{"compound": "Mo(CH₂CHCHCH₂)₃* dissociation to Mo(CH₂CHCHCH₂)₂(CH₂CHCCH₂)* + H* on CO/Mo(110) with 9.1 CO species/nm²", "system": "in-plane cell area 1.75 nm²", "method": "rev-vdW-DF2", "remark": "this method missed its lab check on clean surfaces' barriers; the program warned about an electronic state; includes a transfer of charge that depends on the cell, and is probably overstated", "transition-state energy relative to the adsorbed reactant [eV]": 1.14}
{"compound": "the reaction CH3I* → CH3* + I* on Si-terminated ZrSi2(021) (axes c < a < b)", "method": "RPBE//rev-vdW-DF2", "transition-state energy relative to the adsorbed reactant [eV]": 0.90, "transition-state energy referenced to the vapor-phase reactant [eV]": 0.79}